Calculated properties

1. Pd₂S₃Tl [No. 166]: HSE06 hybrid DFT calculated minimum vertical gap between the valence and conduction bands 1.67 eV